1. CaTiCl5 [C2/c]: MACE-MPA-0 (machine-learned potential) heat of formation -2.0 eV atom⁻¹
2. Ru2NiAl [Fm-3m]: GGA-PBEsol heat of formation -0.2 eV atom⁻¹
3. Lu2Fe2O3Se2 [I4/mmm, tetragonal]: HSE (remark: doubtful: it includes the strain energy of another functional's geometry) heat of formation -2.2 eV atom⁻¹
4. MnVSe3 [P2_1/m, monoclinic]: r²SCAN+rVV10 heat of formation -0.8 eV atom⁻¹
5. Ba6MgAu [I4/mmm, tetragonal]: MS-B86bl (remark: doubtful: it includes the strain energy of another functional's geometry) heat of formation -0.1 eV atom⁻¹
6. CsCuZnSe2 [Cmme, orthorhombic]: GGA-PBEsol heat of formation -0.7 eV atom⁻¹
7. MgPd4O8 [R-3m, rhombohedral]: LDA (remark: doubtful: it includes the strain energy of another functional's geometry) heat of formation -0.9 eV atom⁻¹
8. BaSr2Bi2O6 [I4/mmm, tetragonal]: r²SCAN+D3(BJ)-ATM heat of formation -2.2 eV atom⁻¹
9. NbNi2Al3 [P4/mmm, tetragonal]: r²SCAN heat of formation -0.6 eV atom⁻¹
10. PbZrSe3 [Pm-3m, cubic]: HSE heat of formation -0.8 eV atom⁻¹
11. Ba3Ga2Ge2 [Immm, orthorhombic]: SCAN+rVV10 (remark: doubtful: it includes the strain energy of another functional's geometry) heat of formation -0.7 eV atom⁻¹
12. PtPdSi4 [R-3m, rhombohedral]: RPA@r²SCAN heat of formation -0.2 eV atom⁻¹
13. Rh3Cu2Ag2 [Cmcm]: PET-OMat-S (machine-learned potential) heat of formation 0.2 eV atom⁻¹
14. Sc5SeO4 [R-3m, rhombohedral]: GGA-PBEsol heat of formation -2.7 eV atom⁻¹
15. ScBiO4 [Cmmm]: LDA heat of formation -2.3 eV atom⁻¹
16. Ti2Se3Te [P3m1]: LAK (remark: doubtful: it includes the strain energy of another functional's geometry) heat of formation -0.9 eV atom⁻¹
17. YPt2Sn [P6_3/mmc, hexagonal]: AM05 (remark: doubtful: it includes the strain energy of another functional's geometry) heat of formation -1.0 eV atom⁻¹
18. CuCAsS [R3m, rhombohedral]: HSE heat of formation 0.7 eV atom⁻¹
19. LaPd4Zn [F-43m, cubic]: RPA@r²SCAN heat of formation -0.6 eV atom⁻¹
20. FeCu2Ga [P4/mmm, tetragonal]: GGA-PBEsol heat of formation -0.1 eV atom⁻¹
21. MoW3NiSi7 [Pmm2]: r²SCAN (remark: doubtful: it includes the strain energy of another functional's geometry) heat of formation 0.2 eV atom⁻¹
22. BaRhO6Cl [P312, trigonal]: RPA@r²SCAN heat of formation -0.6 eV atom⁻¹
23. CsHfI3 [P63/mmc]: LDA (remark: doubtful: it includes the strain energy of another functional's geometry) heat of formation -1.5 eV atom⁻¹
24. Rh3Ni2 [R-3m, rhombohedral]: GGA-PBEsol heat of formation 0.1 eV atom⁻¹